pseudo-hollandite TlCr5S8, neutral S monovacancy (site 1 of 4), 28-atom simulation cell by r2SCAN+rVV10 (remark: not the ground state) => net spin moment of the cell 32 μB, largest spin moment on one atom 3.211 μB
CaPd12Sn3 (space group P4/mmm, No. 123) by PBEsol => density of states within about 0.4 eV of the Fermi level 0.559 states/eV per atom, shear modulus (Hill average) 55.67 GPa, Young's modulus (Hill average) 149.5 GPa, elastic constant C11 204.7 GPa, elastic constant C12 134.4 GPa, elastic constant C13 135.6 GPa
Zn2In2GaGe (space group P1) by SevenNet-l3i5 (machine-learned potential) (remark: doubtful: it relaxed to a cell whose proportions differ from the given one's by over 8%) => energy of mixing from ZnInGa and ZnInGe in the C2/m structure -0.800 meV/atom
PdCuSn4 (space group Fmmm, No. 69) by optPBE-vdW => density of states within about 0.4 eV of the Fermi level 0.417 states/eV per atom
UNCl (space group P4/nmm, No. 129), S substitutional on N, 1/8 substitution by PBEsol+U (remark: doubtful) => density of states within about 0.4 eV of the Fermi level 0.116 states/eV per atom, spin polarisation near the Fermi level 98.78 %
BeZnS2 (space group Pmn21, No. 31) by PET-OMat-S (machine-learned potential) => bulk modulus 78 GPa
Ba8Pd3Cu (space group R-3m, No. 166), neutral Ba monovacancy (next to 3 Pd), 24-atom simulation cell by PBEsol => density of states within about 0.4 eV of the Fermi level 0.690 states/eV per atom
ferruccite (NaBF4), (100) surface, film 6.8 angstroms in thickness by optB88-vdW => ionization energy 9.7 eV
Al5Ge (space group Cmmm, No. 65), neutral antisite Al on the Ge sublattice, 36-atom simulation cell by LDA => density of states within about 0.4 eV of the Fermi level 0.401 states/eV per atom
TaRuCoGa (space group F-43m), (110) surface, 4.3 Å film by HISS => calculated band gap 0.0 eV
Mg2Cd3S5 (11-20) (space group R-3m, No. 166), film 7.5 angstroms in thickness by PBEsol => surface energy 0.8 J/m2
Sr4AuGa (110) (space group P4/mmm, No. 123), film 5.4 angstroms in thickness by r2SCAN => density of states within about 0.2 eV of the Fermi level 0.770 states/eV per atom
Ca2Y2Au3 (space group R-3m), neutral Y vacancy, 28-atom cell, from the pure elements by r2SCAN => defect formation energy 1.9 eV
In2Ga2AlN5 (space group Cm) by HSE06 => calculated widest gap near the Fermi level 1.914 eV, calculated gap between filled and empty levels 1.914 eV
RuCo4Al4Si (space group Amm2, No. 38) by PBEsol => volume 11 Å³/atom
CaCoSb2 (space group P4/nmm) by PET-OMat-S (machine-learned potential) => bulk modulus 51 GPa